Computed values

Within LDA on r2SCAN+rVV10 geometries, a Pca2_1 HfO₂ (001) slab in vacuum (6 cation layers) (polar axis c, 1 by 2 cell, positive face plus 2 OH⁻, negative face plus 2 H⁺, Al for Hf (1) and F for O (1) per 52 Å² cell, middle-layer dopants) (remark: not checked against measurements; includes a rearrangement of a face) is found to have a solution energy per Al, taking up corundum and HF and giving off monoclinic HfO₂ and H₂O of -0.405 eV per Al.

Within PBEsol on r2SCAN+rVV10 geometries, a free-standing ZrO₂ slab (parent phase: monoclinic P21/c, orientation: (-111), cation layers: 6) (2 × H₂O on each surface, 2 Al replacing Zr with 1 O vacancy per 44 Å², dopants in the midplane layers) (remark: not checked against measurements) is found to have a solution energy relative to corundum and monoclinic ZrO₂ of 1.404 eV per Al.